Calculated properties

HSE06@PBE gives the (111) surface of C (space group Fd-3m) (10.3 Å film, hydrogen-capped) a VBM depth below vacuum of 4.14 eV.